HSE06 hybrid DFT gives SnGeAs₄Te₈ (C2/m) (remark: doubtful: it includes the strain energy of another functional's geometry) an energy of mixing from GeAs2Te4 and SnAs2Te4 in the R-3m structure of 3.548 meV/atom.
DFT (PBEsol) gives the (001) surface of Ca8PN4 (F-43m) (10.5 Å film) a surface energy of 0.48 J/m².
r²SCAN+rVV10 gives hafnium incorporated on the niobium sublattice (Hf_Nb) in Nb₂Cu₃Al (P6₃/mmc) (sublattice concentration 1/12) a density of states within about 0.4 eV of the Fermi level of 0.740 states/eV per atom, a spin polarisation near the Fermi level of -38.10 %, a net spin moment of the cell of 11.05 μB and a largest spin moment on one atom of 0.829 μB.
HISS predicts that arsenic incorporated on the selenium sublattice (As_Se) (next to 1 Rh and 2 Sb) in a sheet of RhSbSe₄ (sublattice concentration 1/24) has an ionization energy of 6.39 eV.
BEEF-vdW predicts that HfMn₂Pt₉ (P4/mmm) (remark: doubtful: it includes the strain energy of another functional's geometry) has a formation energy of -0.59 eV per atom.
PET-MAD-S 1.6 (machine-learned potential) predicts that the (101) face of La₃Zn₂ (I4/mmm) (film thickness 11.0 Å) has a surface energy of 0.90 J/m².
r2SCAN meta-GGA predicts that a neutral In vacancy in InAlBSb3 (Imm2) (30-atom cell) has a density of states within about 0.4 eV of the Fermi level of 0.190 states/eV per atom.
MS0 gives the (110) face of RuSn₄ (Ccce) (film thickness 11.0 Å) (remark: doubtful: it includes the strain energy of another functional's geometry) a surface energy of 0.89 J/m².
PET-OMat-S (machine-learned potential) gives phosphorus incorporated on the sulfur sublattice (P_S) (next to 3 Cr and 1 Mg) in Mg₂InCr₃S₈ (R-3m) (sublattice concentration 1/16) (remark: not the ground state) a substitution energy of 1.76 eV.
MACE-MPA-0 (machine-learned potential) gives NbNi₅ (F-43m) a formation energy of -0.18 eV per atom.
PET-OMat-S (machine-learned potential) predicts that a neutral Y-on-Ga antisite in LaYGa2 (P4/mmm) (32-atom cell, from the pure elements) has a formation energy of 1.71 eV.
r2SCAN meta-GGA gives Fe₄Sb₄Se₃S (P1) (remark: doubtful) an electron effective mass of 3.74 electron masses.